Computed values

Crystal, System, Functional, Remark, Atoms-in-molecules (AIM) net charge on the B atom [e], Rough estimate of the partial volume of boron [Å^3], Largest single-atom displacement in the host matrix (species: Ru) [Å]
added boron atom in amorphous Ru₅₀Ta₅₀, "in one cell, at the highest saddle of the easiest endless path, with nearby atoms Ru 1.97, Ru 2.00, Ru 2.00, Ta 2.25, Ru 2.51 Å away", DFT (r2SCAN), a learned potential made the glass, -0.19, 9.1, 0.55